Computed values

crystal, space group, functional, calculated band gap [eV]
PbLaAgS2Se, Cmcm, GGA-PBEsol, 1.4